Simulation summary

Formula	Case	Method	Work function φ [eV]
(111)-oriented antifluorite Be₂B surface	10.6 Å slab	RPBE	4.4